Calculated properties

surface-bound Mo(NH2)(HF)F on (001)-oriented, Mo/N-terminated beta-phase Mo2N was studied in rev-vdW-DF2, where its nearest-neighbour distance from adsorbate Mo to surface Mo equals 2.28 Å, its shortest F-Mo distance (adsorbate F, surface Mo) equals 2.13 Å, its shortest N-Mo distance (adsorbate N, surface Mo) equals 2.15 Å, its longest Mo–F bond in the adsorbed species equals 2.44 Å, its F–H bond length in the adsorbate equals 0.98 Å and its Mo–N bond length in the adsorbate equals 2.09 Å. Within r2SCAN+rVV10, Mo(NMe2)4 adsorbed on bare Mo(110) (molecular adsorption, coverage 0.89 nm⁻²) (remark: partly dissociated, with a bond stretched by over 18%) is found to have a nearest adsorbate Mo–surface Mo bond distance of 2.58 Å, a shortest adsorbate–surface N–Mo distance of 2.17 Å, a maximum change in Mo–N bond length upon adsorption of 0.417 Å, a maximum change in C–N bond length upon adsorption of 0.024 Å and a maximum change in C–H bond length upon adsorption of -0.013 Å.